{"compound": "substitutional F at the S site in a freestanding 2H-MoS2 monolayer under a tensile biaxial strain of 2%", "method": "HSE06", "remark": "such sites, shapes and spins missed their lab check", "distance from the F atom to its nearest neighbour, Mo (charge -1) [Å]": 2.17, "Bader charge of the F atom (charge -1) [e]": -0.75}